First-principles data

At the r2SCAN+rVV10//rev-vdW-DF2 level, the reaction Si2H6* + Cl* → SiH3SiH2* + HCl* on Mo/Si-terminated tetragonal MoSi2(110) (remark: the same calculation in rev-vdW-DF2 missed its lab check; an adsorbate has partly split) shows an activation barrier from the separately adsorbed reactants of 1.19 eV.
According to harmonic transition-state theory on optB88-vdW//rev-vdW-DF2, the reaction AlH(N(CH3)2)2* → AlH(N(CH3)2)* + N(CH3)2* on Al-terminated Al3Ti(110) (remark: the same calculation in rev-vdW-DF2 missed its lab check on barriers) has a log10 of the forward rate constant in s⁻¹ (200 °C) of 3.5, a log10 of the forward rate constant in s⁻¹ (300 °C) of 5.4, a log10 of the forward rate constant in s⁻¹ (400 °C) of 6.6, a log10 of the backward rate constant in s⁻¹ (300 °C, per site at unit coverages) of 6.3 and a log10 of the reaction probability per collision from the gas (300 °C) of 0.0.
At the r2SCAN on HSE06 geometries level, Ge on Ga's site next to a vacancy of Ga in wurtzite GaN in P63mc (charge -1, spin 1/2, about Cs symmetry) shows a net spin on all the Ga atoms of -0.02 electrons, a net spin on all the Ge atoms of 0.00 electrons and a net spin on all the N atoms of 1.02 electrons.
According to DFT-PBEsol, Ti-doped polar orthorhombic Hf0.5Zr0.5O2 (Pca2₁) with Ti on 18.8% of cation sites (σ = 0, Hf13Zr13Ti6O64 SQS (one configuration), monodomain, direction 1 = longest axis, direction 3 = +P defined from the fluorite structure) (remark: not checked against measurements) has an elastic constant C44 of 75 GPa, an elastic constant C55 of 61 GPa and an elastic constant C66 of 111 GPa.
According to DFT-r2SCAN, a Ga atom (bonded to 4 O at 1.80 to 1.88 Å) in amorphous In-Ga-Zn oxide (In:Ga:Zn = 2:3:1) (defect-free, quenched sample 2) (remark: such values missed their lab check; a learned potential made the glass) has a quadrupole coupling C_Q of ⁷¹Ga of -15.5 MHz and a field-gradient asymmetry η of 0.63.
At the scalar-relativistic r2SCAN level, the Xe + Bi system (two neutral atoms in free space) (different orbitals for different spins, lowest state found) shows an expectation value of S² (0.9 Å apart) of 1.76, an expectation value of S² (1 Å apart) of 0.76, an expectation value of S² (1.1 Å apart) of 0.76, an expectation value of S² (1.2 Å apart) of 0.76, an expectation value of S² (1.3 Å apart) of 0.76 and an expectation value of S² (1.4 Å apart) of 0.76.
At the DD-PBE0 level, V_O in low-density a-InGaZnO4 (5.24 g/cm³) (168-atom cell, configuration 5) (remark: a learned potential made the glass; not checked against measurements; corrected for the glass's own relaxation) shows a transition level below conduction band (+2/0, between each charge's most stable site) of 0.28 eV.
According to rev-vdW-DF2, titanium incorporated at one Si lattice site 4.5 Å beneath the CoSi2(111) surface (Si-terminated) (remark: this method missed its lab check on pure metals; the thin clean slab is slightly more stable with its upper planes slid) has a substitution energy (Ti taken from solid Ti, Si returned to solid Si) of -0.21 eV and a segregation energy (from the like site 6.1 Å deep, negative if this site is favored) of 0.03 eV.